compound  space group  case  theory  result
C15H10O2  P-1  at 3 GPa  GW (G₀W₀@PBEsol)  computed minimum direct band gap 3.084 eV
BaRu2AsP  I4mm  -  hybrid DFT (HSE06)  C33 100.8 GPa; C44 34.08 GPa; Poisson's ratio (Hill) 0.263; vL (polycrystal) 4.695 km s⁻¹; polycrystalline shear wave velocity 2.664 km s⁻¹; θD from the mean sound velocity 322.9 K